Computed values

formula & case & functional & remark & result \\
\hline
a 2-atom Ag cluster on TiN(111), with a full layer of F in the places of the next N & lowest form found, unreacted with the surface & RPBE & the same calculation in r2SCAN+rVV10 missed its lab check; an idealized termination & binding energy per atom against isolated adatoms (positive if bound) 0.78 eV; energy to detach one atom as an isolated adatom 1.56 eV; energy per atom relative to the bulk metal 1.22 eV; binding energy per atom against free atoms (positive if bound) 0.79 eV \\
hydrogen transfer from adsorbed Ta(NH$_{3}$)Br$_{3}$ to the N-terminated ε-TaN(10$\bar{1}$1) surface to form adsorbed Ta(NH$_{2}$)Br$_{3}$ & - & harmonic transition-state theory on optB88-vdW//rev-vdW-DF2 & the same calculation in rev-vdW-DF2 missed its lab check on barriers & log10 of the forward rate constant in s⁻¹ (200 °C) 3.7; log10 of the forward rate constant in s⁻¹ (300 °C) 5.2; log10 of the forward rate constant in s⁻¹ (400 °C) 6.3; log10 of the backward rate constant in s⁻¹ (300 °C, per site at unit coverages) -5.7 \\